DFT results

- Ag2AlInSe4 (space group P21), 2 + 2 superlattice: r2SCAN volume per atom 27 Å^3/atom
- Ga2InAlAs4 (space group Pc, no. 7), periodic 2/2 multilayer: HSE06 volume per atom 24 Å^3/atom
- SnIn (space group P4/mmm, no. 123), periodic 1/1 multilayer: r²SCAN-L volume per atom 27 Å^3/atom
- In2AuCuPt4 (space group P4/mmm, no. 123), periodic 1/1 multilayer: PBEsol volume per atom 16 Å^3/atom
- HfTi6In (space group P-6m2): PBEsol volume per atom 18 Å^3/atom
- Sr2Pt6BC (space group P4mm), 2 + 2 superlattice: r2SCAN volume per atom 16 Å^3/atom
- Mg2RbCsSb2 (space group P4mm, no. 99): PBEsol volume per atom 34 Å^3/atom
- TiHf2N (space group Cmmm, no. 65): PBEsol volume per atom 16 Å^3/atom
- NbPd4 (space group I4/m): PBEsol volume per atom 15 Å^3/atom
- TaHfO4 (space group P2/m, no. 10): r²SCAN+D3(BJ) volume per atom 13 Å^3/atom
- InMg2Pt3 (space group P4/mmm, no. 123): r²SCAN+D3(BJ)-ATM volume per atom 16 Å^3/atom
- Au2NiSr (space group R3m, no. 160): PBEsol volume per atom 22 Å^3/atom